DFT results

According to DFT-r2SCAN, an Al atom (bonded to 4 O at 1.86 to 1.99 Å and 1 N at 1.92 Å; 2.1 Å into the amorphous Al2O3 from the electrode's outer plane) in a stack of TiN(001)/a-Al2O3/TiN(001) stack (remark: one small model of the interface; the stack has a lower, rebuilt form) has a ground-state Bader charge of Al of 2.57 e and a core-hole-induced increase in on-site electron occupation for bands within about 1 eV of EF of 0.10.
According to ωB97M-V//ωB97X-D3(BJ), gaseous Ge(tBu)Cl3 (name: (tert-butyl)trichlorogermane) has a C 2p contribution to the orbital from which the electron is removed in vertical ionisation of 41 %, a Cl 3p contribution to the orbital from which the electron is removed in vertical ionisation of 32 %, a H 1s contribution to the orbital from which the electron is removed in vertical ionisation of 14 %, a Ge 4p contribution to the orbital from which the electron is removed in vertical ionisation of 7 % and a root-mean-square radius of the orbital emptied on vertical ionisation of 2.3 Å.
At the transition-state theory on optB88-vdW//r2SCAN+rVV10 level, the reaction [C4H9O3P]H* + Ru(EtCp)2 → [C4H9O3P]Ru(EtCp)* + EtCpH (Ru(EtCp)2 = bis(ethylcyclopentadienyl)ruthenium) at a full inhibitor layer of butylphosphonic acid (bound by BuPO3H2 + H* → PC4H10O3* + H2; 5.1 per nm²), less one molecule per cell, on Si(100)-(2×1), with one H on each dimer atom (1.18 nm² cell, gas at 10 Pa) (remark: not checked against measurements; with estimated vibrations) shows a kB T² d ln k_des/dT for the gaseous product at 250 °C of 1.12 eV and a log10 of the rate coefficient for desorption of the gaseous product in s⁻¹ at 250 °C of 7.0.
According to ωB97M-V//ωB97X-D3(BJ), the TiHCl3···AlH2(CH3) product complex formed by gas-phase ligand exchange between Ti(CH3)Cl3 and AlH3 (singlet) (remark: not checked against measurements) has a relative enthalpy at 298 K (vs. separated reactants) of -97.0 kJ/mol.